Computed values

At the rev-vdW-DF2 level, InAlB2N4 (P-6m2) shows a theoretical density of 3.575 g cm⁻³, an average nearest-neighbor distance of 1.781 Å, a lattice parameter a of 3.085 Å, a cell length c of 12.37 Å and an average nearest-neighbor distance at the 3-coordinate In site of 1.781 Å. At the DFT (PBEsol) level, zinc-blende HfC (F-43m) (+1.5% uniaxial strain along [001]) shows a theoretical density of 10.03 g cm⁻³, an average nearest-neighbor distance of 2.172 Å, a d_min(C–first shell) of 2.172 Å, a maximum first-shell bond length around carbon of 2.172 Å and a mean transverse normal strain of -0.711 %. In the lab, unstrained HfC (fcc, Fm-3m) shows a density of 12.76 g/cm³. According to DFT (PBE), ZrTiS4 (P-4m2) has a theoretical density of 3.775 g cm⁻³, an average nearest-neighbor distance of 2.491 Å, a lattice parameter a of 4.321 Å, a cell length c of 6.299 Å and an average nearest-neighbor distance at the 2-coordinate S site of 2.491 Å. According to DFT (PBEsol), Fe (elemental iron) (Fm-3m, cubic) has a theoretical density of 9.356 g cm⁻³, an average nearest-neighbor distance of 2.411 Å, a lattice parameter a of 3.410 Å and a shortest interatomic distance involving Fe of 2.411 Å. In the lab, it shows a = 3.591 Å (γ, fcc, 295 K). In the lab, Fe (cubic) shows a density of 7.87 g/cm³. At the DFT (PBE) level, TiSi2O6 (C2) shows a theoretical density of 2.413 g cm⁻³, an average nearest-neighbor distance of 1.661 Å, a lattice parameter a of 9.493 Å, a cell parameter along the b axis of 5.037 Å, a cell length c of 5.759 Å and a β angle of the conventional unit cell of 91.29 degrees. At the DFT (PBEsol) level, cubic lanthanum dihydride (+1.5% uniaxial strain along [001]) shows a theoretical density of 5.323 g cm⁻³, an average nearest-neighbor distance of 2.426 Å, a d_min(H–first shell) of 2.426 Å, a maximum first-shell bond length around hydrogen of 2.426 Å and a mean transverse normal strain of -0.543 %. Experimentally, unstrained LaH2 (Fm-3m) has a density of 5120 kg/m³. According to DFT (PBEsol), HfN (hafnium(III) nitride) (P6₃/mmc, hexagonal) has a theoretical density of 13.57 g cm⁻³, an average nearest-neighbor distance of 2.280 Å, a lattice parameter a of 3.113 Å, a cell length c of 5.610 Å and an average nearest-neighbor distance at the 6-coordinate Hf site of 2.280 Å. Experimentally, HfN (fcc, Fm-3m) has a density of 13.94 g/cm³. According to DFT (PBEsol), Al₃As₃GaSb (Ima2, orthorhombic) has a theoretical density of 4.226 g cm⁻³, an average nearest-neighbor distance of 2.486 Å, a lattice parameter a of 8.202 Å, a cell parameter along the b axis of 8.206 Å and a cell length c of 11.61 Å.